Computed values

Crystal  Space group  System  Functional  γ_surf [J m⁻²]
vanadium nitride  P6₃mc  (11-20) face, 4.5 Å thick film  DFT (PBEsol)  1.59